Computed values

| Compound | System | Theory | Remark | Result |
|---|---|---|---|---|
| BCl2/Rh(211) | - | rev-vdW-DF2 | some starts fell apart, so it may be short-lived | net atoms-in-molecules (AIM) charge of the adsorbate -0.16 e; work function change upon adsorption at one adsorbate per 1.07 nm² -0.06 eV; highest harmonic vibrational frequency of the adsorbate 614 cm⁻¹ |
| CCHCHCHO/Ru(10-11) | - | rev-vdW-DF2 | - | net atoms-in-molecules (AIM) charge of the adsorbate -1.14 e; work function change upon adsorption at one adsorbate per 0.93 nm² -0.55 eV; highest harmonic vibrational frequency of the adsorbate 3057 cm⁻¹ |
| HCO on Al/Ir-terminated IrAl(110) | - | rev-vdW-DF2 | - | net atoms-in-molecules (AIM) charge of the adsorbate -0.60 e; work function change upon adsorption at one adsorbate per 1.02 nm² -0.13 eV; highest harmonic vibrational frequency of the adsorbate 2893 cm⁻¹ |
| SiMe3Cl adsorbed on bare Cu2O(111) | coverage 0.81 per nm², intact | r2SCAN+rVV10 | at best metastable, as a reacted form is lower in r2SCAN+rVV10 | net QTAIM charge of the adsorbate 0.07 e; adsorption-induced change in vacuum level, ΔE_vac -1.06 eV |
| 3-hexyne adsorbed on W(110), with half a layer of O in threefold hollows (2×1) | undissociated, 0.88 molecules/nm² | r2SCAN+rVV10 | a bond of the surface opens | net QTAIM charge of the adsorbate -0.99 e; adsorbate-induced work-function shift, Δφ -0.62 eV |
| Si(CH3)2(N(C(CH3)(NCH3))(CH3))–Ir(111) adsorption system | - | rev-vdW-DF2 | - | net atoms-in-molecules (AIM) charge of the adsorbate 0.62 e; work function change upon adsorption at one adsorbate per 1.03 nm² -2.04 eV; highest harmonic vibrational frequency of the adsorbate 3067 cm⁻¹ |
| NMe2Pr adsorbed on α-cristobalite SiO2(101) with 4.9 single silanols per nm² | undissociated, 0.61 molecules/nm² | r2SCAN+rVV10 | - | net QTAIM charge of the adsorbate 0.11 e; adsorption-induced change in vacuum level, ΔE_vac -0.51 eV |
| CCN on Co/Si-terminated CoSi(100) | - | rev-vdW-DF2 | - | net atoms-in-molecules (AIM) charge of the adsorbate -1.76 e; work function change upon adsorption at one adsorbate per 1.17 nm² 0.33 eV; highest harmonic vibrational frequency of the adsorbate 1988 cm⁻¹ |
| (3-aminopropyl)triethoxysilane adsorbed on TiN(111), with a full layer of O in the places of the next N, and H on one O in three | coverage 0.62 per nm², intact | r2SCAN+rVV10 | an idealized termination; at best metastable, as a reacted form is lower in r2SCAN+rVV10 | net QTAIM charge of the adsorbate 0.18 e; adsorbate-induced work-function shift, Δφ -0.59 eV |
| CCCHCHCHCC/Mo(110) | - | rev-vdW-DF2 | - | net atoms-in-molecules (AIM) charge of the adsorbate -2.60 e; work function change upon adsorption at one adsorbate per 1.12 nm² -0.29 eV; highest harmonic vibrational frequency of the adsorbate 3050 cm⁻¹ |
| acetic acid adsorbed on Si(111), with one H on each top Si atom | undissociated, 0.87 molecules/nm² | r2SCAN+rVV10 | at best metastable, as a reacted form is lower in r2SCAN+rVV10 | net QTAIM charge of the adsorbate -0.03 e; adsorption-induced change in vacuum level, ΔE_vac -0.18 eV |
| Ni(CO)3 adsorbed on Al/Ni-terminated NiAl(110) precovered with 5.3 Al(CH3) per nm² | 0.94 nm² cell | rev-vdW-DF2 | - | net atoms-in-molecules (AIM) charge of the adsorbate -0.96 e; ΔWF on adsorption 0.36 eV; highest harmonic vibrational frequency of the adsorbate 1981 cm⁻¹ |